Simulation summary

transition-state theory on RPBE with r2SCAN+rVV10's prefactor gives a single Cu adatom on the Mo(110) surface whose outermost layer is one-quarter Si (remark: not checked against measurements; the added element's arrangement is assumed; the prefactor is assumed, and may be tenfold off) a site-exchange rate per path with a top-layer atom, 25 °C of 0.13 s⁻¹, a site-exchange rate per path with a top-layer atom, 100 °C of 61 s⁻¹, a site-exchange rate per path with a top-layer atom, 250 °C of 70000 s⁻¹ and a site-exchange rate per path with a top-layer atom, 400 °C of 3.4e+06 s⁻¹. ωB97M-V//ωB97X-D3(BJ) predicts that gaseous Hf(OH)⁺ (singlet, cation of: hydroxohafnium) (remark: spin-contaminated) has an electronic energy difference (triplet minus singlet) of 0.52 eV. r2SCAN+rVV10 gives the reaction Zr* + 4 F* + SiBr4(g) → Zr vacancy + ZrF3Br(g) + SiFBr3(g) at a top Zr atom (originally bonded to 6 F) on β-ZrF4 (-111) surface (1.80 nm^2 surface supercell) (remark: this method missed its lab check on which materials etch) an overall reaction energy per removed atom of 2.37 eV. scalar-relativistic r2SCAN predicts that an isolated Cu⁰–Y⁰ atom pair (minimum-energy electronic state among those found) has an energy spacing of the two most stable electronic configurations identified at an interatomic distance of 1.6 Å of 0.21 eV, an energy spacing of the two most stable electronic configurations identified at an interatomic distance of 1.8 Å of 0.11 eV, an energy spacing of the two most stable electronic configurations identified at an interatomic distance of 2 Å of 0.04 eV and an energy spacing of the two most stable electronic configurations identified at an interatomic distance of 2.2 Å of 0.14 eV. CCSD(T)//ωB97X-D3(BJ) predicts that gaseous HfCl3(NHMe) (name: trichloro(methylamido)hafnium) (remark: not checked against measurements) has an IE_v of 9.78 eV, an adiabatic ionization potential of 9.12 eV, an electron affinity at the fixed neutral geometry of -0.03 eV, an adiabatic electron affinity (EA_a) of 0.66 eV and a vertical detachment energy of the anion of 1.99 eV. rev-vdW-DF2 on r2SCAN+rVV10 geometries predicts that the reaction Hf-O + H2 → Hf-H + H-O of one molecule with one Hf-O bond in a-HfO2 (for cleavage of one 2.35 Å bond selected for a low transition-state energy, where the attacked Hf has 6 O neighbors and the departing O has 3 Hf neighbors, with angles of 101° and 139° to the bond at that O) (remark: the same calculation in r2SCAN+rVV10 missed its lab check on reaction energies; a learned potential made the glass; other bonds change too; the search is unsure in glasses with a metal) has a reaction energy relative to the gas-phase molecule and the pristine glass (negative = exothermic) of 0.49 eV. r2SCAN meta-GGA predicts that Mo on Y's site in YAG (Y3Al5O12) (space group Ia-3d) (remark: the spin is unsure) has an unpaired electron count at charge +3 of 0.0, an unpaired electron count at charge +2 of 1, an unpaired electron count at charge +1 of 2, an unpaired electron count at charge 0 of 3, an unpaired electron count at charge -1 of 0.0 and a local magnetic moment on the Mo atom in charge state +2, within its PAW sphere of 0.95 Bohr magnetons. r2SCAN+rVV10 gives the etch step (*O)3SiF + HCOOH(g) → (*O)2SiF(OCHO) + *OH (HCOOH breaking the Si-O back bond) on amorphous SiO2 with 4.1 OH per nm² (at the Si that starts bonded to F at 1.59, O at 1.60, O at 1.61 and O at 1.63 Å, whose 1.63 Å bond breaks, 1.45 nm² cell) (remark: one patch of a glass that a learned potential made; one site of one small amorphous model; the reference surface relaxed to a lower form; the surface is metastable, as it has a lower form) an E_HOMO (slab, before reaction, vs. vacuum) of -8.43 eV, an E_LUMO (slab, before reaction, vs. vacuum) of -2.01 eV and an out-of-plane dipole change per cell at the transition state (relative to the surface before reaction, positive outwards) of -0.05 e Å. r2SCAN meta-GGA predicts that an O atom (bonded to 1 In, 1 Ga and 2 Zn; 3.44 Å from the defect) at an O vacancy (charge 0; the missing O was bonded to 2 In and 1 Zn; nearest metals In at 1.3 Å, In at 2.2 Å, Zn at 2.8 Å, Ga at 3.2 Å and In at 3.5 Å) in a-InGaZnO (In:Ga:Zn = 3:1:1) (remark: such values missed their lab check; a learned potential made the glass; includes a lasting rearrangement of the glass; the sign means little, as η is near 1) has a C_Q(¹⁷O) of 2.14 MHz and a η (EFG) of 0.96. r2SCAN meta-GGA predicts that Ta interstitial at the interstitial-type Frank partial dislocation in silicon (space group Fd-3m, cubic) (Burgers vector 1/3⟨111⟩, line along ⟨110⟩, fault plane (111), core structure: 5/7 ring, with every atom fourfold, one defect per 15.4 Å of line) (remark: not checked against measurements) has a charge transition level ε(+1/0) at the dislocation core, relative to the bulk VBM of 0.26 eV, an ε(+2/+1) − E_VBM in the bulk of 0.13 eV, an ε(+1/0) − E_VBM in the bulk of 0.27 eV and an ε(0/-1) − E_VBM in the bulk of 0.65 eV. rev-vdW-DF2 predicts that the elementary step (CH3)2NNH2* + * → CH3N(CH2)NH2* + H* on Cu(111) (remark: not checked against measurements) has a surface reaction energy ΔE, each adsorbate in its own cell of 0.58 eV. B2GP-PLYP-D3(BJ)//ωB97X-D3(BJ) gives the gas-phase ion-pair formation e⁻ + TaCl4(dmae) → TaCl3(dmae)⁺ + Cl⁻ + e⁻ (dmae: 2-dimethylaminoethoxo) (remark: not checked against measurements) a thermodynamic energy threshold E_thr at 0 K of 6.44 eV. LAK on r2SCAN geometries gives an O atom (bonded to 4 Zn; 3.13 Å from the defect) at an O vacancy (charge +2; the missing O was bonded to 4 Zn; nearest metals Zn at 1.9 Å, Zn at 2.0 Å, Zn at 2.1 Å, Zn at 2.5 Å and Zn at 2.9 Å) in indium zinc oxide (amorphous, 1 In per 5 Zn) (remark: such values missed their lab check; a learned potential made the glass) a C_Q(¹⁷O) of -2.01 MHz. GGA-PBEsol gives the band of the antisymmetric Al-N stretch of NH bonded to three Al (mixed with the skeletal bend at NH bonded to three Al; skeletal bend at Al bonded to F and three N; 7 modes per cell) on AlN(10-10), with one F on each top Al and one H on each top N (supercell cross-section 0.9 nm²) an average bond length for the stretching mode of 1.892 Å. r2SCAN meta-GGA predicts that magnesium oxide (space group Fm-3m, cubic) (sheared along [100] on (001), cell otherwise free to relax) (remark: on a k-mesh that may miss the band edges) has a calculated energy gap Eg at a shearing strain of 17.5% of 4.57 eV, a calculated energy gap Eg at a shearing strain of 21% of 4.25 eV, a calculated energy gap Eg at a shearing strain of 24.5% of 3.92 eV, a calculated energy gap Eg at a shearing strain of 26.2% of 3.76 eV and a calculated energy gap Eg at a shearing strain of 28% of 3.61 eV. HSE06 on r2SCAN geometries predicts that an O atom (bonded to 3 In and 1 Zn at 2.07 to 2.24 Å) in a-InGaZnO (In:Ga:Zn = 5:1:3) (quenched sample no. 3, free of defects) (remark: such values missed their lab check; a learned potential made the glass) has a C_Q(¹⁷O) of -1.12 MHz.